First-principles data

According to PET-MAD-S 1.6 (machine-learned potential), ordered Hf0.25Ti0.75Se2 [C2/m] ((001) plane strained biaxially by +0.75%) has a total energy per atom referenced to zero strain of 0.619 meV/atom and an avg. in-plane stress (+ = tension) of 0.548 GPa.
At the AM05 level, Ca2PtRhSi2 [P21/m] (under biaxial strain of +1.5% in the (001) plane, other dimensions fixed) shows an electronic DOS in a window of about ±0.4 eV centered on the Fermi energy of 0.596 states/eV per atom.
At the HSE06 level, RbSc5Te8 [C2/m] (-2% uniaxial strain along [100]) shows a theoretical minimum direct band gap of 1.195 eV.
At the PBEsol+SOC level, HfSe6TiV [P3m1] shows an electronic DOS in a window of about ±0.2 eV centered on the Fermi energy of 0.377 states/eV per atom, a largest atomic spin magnetic moment of 1.211 Bohr magnetons and a magnitude of the largest atomic orbital magnetic moment of 0.014 Bohr magnetons.
At the HSE06 level, AgCd2AlS4 [Aem2] shows a theoretical electronic band gap of 2.05 eV.
According to rSCAN, O6Sb2Zn [C2/m] (remark: doubtful: it includes the strain energy of another functional's geometry) has a ΔE_f of -1.49 eV/atom.
At the PBEsol level, Ba2F2MgSe2 [P-4m2] shows a lowest zone-centre optic mode frequency (negative when imaginary) of 72.46 cm^-1, a mean high-frequency relative permittivity of 4.426, a polarization-averaged long-wavelength refractive index of 2.104 and a refractive index difference n_e − n_o of -0.138.
At the WC level, Al2FeRh [P4/mmm] (fixed FeCoAl2 cell) shows a magnetic moment per atom of 0.04 μB/atom.
According to HSE06, AgAl3Ba2Mg4 [P-4m2] has an electronic DOS in a window of about ±0.2 eV centered on the Fermi energy of 0.468 states/eV per atom.
At the r²SCAN0 level, S4SeTi [P2/m] ((100) plane strained biaxially by -2.4%) shows a theoretical electronic band gap of 1.70 eV.
At the r2SCAN level, Ba4SbO6 [R-3c] shows a ΔE_f of -2.45 eV/atom.
At the LAK level, B12Ti [Fm-3m] shows an electronic DOS in a window of about ±0.4 eV centered on the Fermi energy of 0.136 states/eV per atom.